Task: estimate the harmonic transition-state theory on RPBE//rev-vdW-DF2 result for the CH<sub>3</sub>NCH<sub>2</sub>* → CH<sub>3</sub>NCH* + H* step on a θ-CuAl<sub>2</sub>(101) slab with mixed Al/Cu termination.
Answer: log10 k<sub>fwd</sub> (s⁻¹) at 200 °C 5.1, log10 k<sub>fwd</sub> (s⁻¹) at 300 °C 6.7, log10 k<sub>fwd</sub> (s⁻¹) at 400 °C 7.8, log10 k<sub>b</sub> (s⁻¹ per site, unit coverages) at 300 °C 6.9 and log10 of the probability of reaction per surface impingement from the gas at 300 °C -5.9